DFT results

Within DFT (LDA), Hg2SSe in P3m1 (-3% biaxial strain in the (0001) plane, other dimensions held) is found to have an energy relative to the unstrained cell of 22.45 meV/atom and a mean in-plane stress, positive in tension of -4.564 GPa.
CsInSn2O6 in P4/mmm was studied in DFT (PBEsol) (remark: doubtful: it includes the strain energy of another functional's geometry), where its energy of formation equals -1.38 eV per atom.
GaAl2Sb3 in P3m1 (ε_[0001] = -1.2%, uniaxial) was studied in DFT (PBE), where its lowest optical phonon at the zone centre (negative if imaginary) equals 40.94 cm⁻¹.
In experiments on unstrained CoPd (phase not stated), the saturation moment per atom is 1.16 μB. CoPd in R-3m (ε_[0001] = +1.5%, uniaxial) was studied in revTPSS, where its net moment equals 1.10 μB per atom.
CdAg2Sn in Fm-3m was studied in PET-MAD-S 1.6 (machine-learned potential) (remark: doubtful: the cell is unstable against strain in DFT), where its elastic constant C11 equals 48.51 GPa, its elastic constant C12 equals 72.25 GPa and its elastic constant C44 equals 10.22 GPa.
GaSb (under biaxial strain of +2% in the (001) plane, other dimensions fixed) was studied in SevenNet-l3i5 (machine-learned potential), where its energy relative to the unstrained cell equals 3.957 meV/atom and its mean in-plane stress, positive in tension equals 1.042 GPa.
Within GLLB-SC, Ba2NF in P-3m1 (+1.5% biaxial strain in the (0001) plane) is found to have a mean electron mass of 0.74 electron masses.
Within DFT (LDA), GeSi2C3 in P3m1 is found to have a density of states within about 0.2 eV of the Fermi level of 0.242 states/eV per atom.
Measurements on unstrained PbZrO3 (Pbam) find a density of 8.3 g/cm³. Within DFT (r2SCAN), PbZrO3 in Cmcm (ε_[100] = +1.6%, uniaxial) is found to have a lattice constant a of 8.340 Å, a lattice constant b of 8.285 Å, a lattice constant c of 8.276 Å, a density of 8.047 g/cm³, a mean distance to the nearest neighbour of 2.195 Å and a shortest distance from Pb to its first shell of neighbours of 2.493 Å.
Within DFT (PBE), TlBiTe2 in R-3m is found to have a computed band gap of 0.41 eV.
Within rev-vdW-DF2, TiReTe4 in P-6m2 (4 GPa) is found to have a lattice constant a of 3.610 Å, a lattice constant c of 12.95 Å, a density of 8.458 g/cm³, a mean distance to the nearest neighbour of 2.722 Å and a mean distance from the Ti site to its 6 nearest neighbours of 2.742 Å.
BaHfO2S in P4/mmm was studied in SevenNet-0 (machine-learned potential), where its volume equals 18.2 Å³ per atom.